{"formula": "monoclinic ZnCu2SiS4", "sg": "Pc, #7", "case": "(001) biaxial strain, ε = -4.5%", "xc": "HSE06", "longest center-to-vertex distance in the S coordination polyhedron [Å]": 2.411, "lattice strain Δd/d_0 of the (001) planes [%]": 4.904}
{"formula": "monoclinic Bi4SnS7", "sg": "Cm, #8", "case": "-4.5% axial strain in the [100] direction", "xc": "HSE06", "longest center-to-vertex distance in the S coordination polyhedron [Å]": 3.239, "average Poisson strain [%]": 1.382}
{"formula": "monoclinic Sr6TeS4Se", "sg": "C2/m, #12", "case": "at 0.5 GPa", "xc": "HSE06", "longest center-to-vertex distance in the S coordination polyhedron [Å]": 3.123, "relative volume variation [%]": -1.053}
{"formula": "CsGeTaS5", "sg": "P-1", "case": "at 2 GPa", "xc": "r2SCAN", "longest center-to-vertex distance in the S coordination polyhedron [Å]": 2.553, "relative volume variation [%]": -9.993}
{"formula": "chalcostibite CuSbS2", "sg": "Pnma", "case": "at 3 GPa", "xc": "HSE06", "longest center-to-vertex distance in the S coordination polyhedron [Å]": 2.428, "relative volume variation [%]": -5.291}
{"formula": "monoclinic ReMoS4", "sg": "P21/m, #11", "case": "at 8 GPa", "xc": "r²SCAN+D3(BJ)", "longest center-to-vertex distance in the S coordination polyhedron [Å]": 2.469, "relative volume variation [%]": -10.62}
{"formula": "monoclinic MoVPtS6", "sg": "Cm, #8", "case": "at 4 GPa", "xc": "r²SCAN+rVV10", "longest center-to-vertex distance in the S coordination polyhedron [Å]": 2.491, "relative volume variation [%]": -6.584}
{"formula": "monoclinic BiS2", "sg": "C2/m, #12", "case": "at 2 GPa", "xc": "HSE06", "longest center-to-vertex distance in the S coordination polyhedron [Å]": 2.800, "relative volume variation [%]": -7.555}
{"formula": "triclinic PdS2Br6", "sg": "P-1, #2", "case": "at 4 GPa", "xc": "r²SCAN+rVV10", "longest center-to-vertex distance in the S coordination polyhedron [Å]": 2.291, "relative volume variation [%]": -14.36}
{"formula": "SO2", "sg": "Aea2", "case": "-1% uniaxial strain along [010]", "xc": "HSE06+D3", "longest center-to-vertex distance in the S coordination polyhedron [Å]": 1.423, "average Poisson strain [%]": 0.303}
{"formula": "monoclinic Ga2In2SSe3", "sg": "Pm, #6", "case": "(001) biaxial strain, ε = -2.4%", "xc": "HSE06+D3", "longest center-to-vertex distance in the S coordination polyhedron [Å]": 2.533}
{"formula": "monoclinic OsS2Br12", "sg": "C2/m, #12", "case": "at 1 GPa", "xc": "r²SCAN+rVV10", "longest center-to-vertex distance in the S coordination polyhedron [Å]": 2.266, "relative volume variation [%]": -6.672}
{"formula": "triclinic C18H10S4", "sg": "P-1, #2", "xc": "r²SCAN+D3(BJ)", "longest center-to-vertex distance in the S coordination polyhedron [Å]": 1.752}
{"formula": "orthorhombic In5As3S3", "sg": "Pmm2, #25", "case": "(010) biaxial strain, ε = +3.6%", "xc": "HSE06", "longest center-to-vertex distance in the S coordination polyhedron [Å]": 2.598, "lattice strain Δd/d_0 of the (010) planes [%]": -1.438}
{"formula": "triclinic Bi2SO5", "sg": "P1, #1", "xc": "HSE06", "longest center-to-vertex distance in the S coordination polyhedron [Å]": 1.540}
{"formula": "triclinic C14H12O8S4", "sg": "P-1, #2", "case": "at 4.5 GPa", "xc": "r²SCAN+D3(BJ)", "longest center-to-vertex distance in the S coordination polyhedron [Å]": 1.749, "relative volume variation [%]": -19.03}
{"formula": "C2H4S2", "sg": "Pna21", "case": "at 3 GPa", "xc": "HSE06+D3", "longest center-to-vertex distance in the S coordination polyhedron [Å]": 1.628, "relative volume variation [%]": -21.02}
{"formula": "monoclinic InSH", "sg": "Pm, #6", "case": "-2% axial strain in the [001] direction", "xc": "HSE06+D3", "longest center-to-vertex distance in the S coordination polyhedron [Å]": 2.515, "average Poisson strain [%]": 0.470}
{"formula": "orthorhombic SnVW2S8", "sg": "Imm2, #44", "xc": "r²SCAN+D3(BJ)", "longest center-to-vertex distance in the S coordination polyhedron [Å]": 2.534}
{"formula": "W2ReS4Se2", "sg": "Cm", "case": "at 2 GPa", "xc": "r²SCAN+D3(BJ)", "longest center-to-vertex distance in the S coordination polyhedron [Å]": 2.407, "relative volume variation [%]": -3.908}
{"formula": "monoclinic HgCd4S4Te", "sg": "Cm, #8", "case": "(001) biaxial strain, ε = +0.8%", "xc": "HSE06", "longest center-to-vertex distance in the S coordination polyhedron [Å]": 2.584, "lattice strain Δd/d_0 of the (001) planes [%]": -0.995}
{"formula": "C20H8N2S4", "sg": "P21", "case": "at 4.5 GPa", "xc": "rVV10", "longest center-to-vertex distance in the S coordination polyhedron [Å]": 1.744, "relative volume variation [%]": -15.31}
{"formula": "Hg2SO4", "sg": "P2/c", "case": "-0.8% uniaxial strain along [010]", "xc": "r²SCAN+D3(BJ)", "longest center-to-vertex distance in the S coordination polyhedron [Å]": 1.508}
{"formula": "monoclinic HgCu2SiSeS2Te", "sg": "Cm, #8", "case": "+1% axial strain in the [001] direction", "xc": "HSE06", "longest center-to-vertex distance in the S coordination polyhedron [Å]": 2.347, "average Poisson strain [%]": -0.334}